We ran TASK on interstitial H near the interface of amorphous ZrO2 on amorphous Al2O3 (0.3 Å into the amorphous Al2O3 from interface 2, bonded to 1 O at charge +1, bonded to 2 Zr at charge -1) (remark: one site in one model; a metastable level in HSE06; the H stays a proton, with its electrons on the stack's own atoms; the same calculation in HSE06 missed its lab check) and found that its thermodynamic transition level ε(+1/0) relative to the valence band maximum of amorphous ZrO2 is 4.34 eV and its thermodynamic transition level ε(0/-1) relative to the valence band maximum of amorphous ZrO2 is 1.70 eV.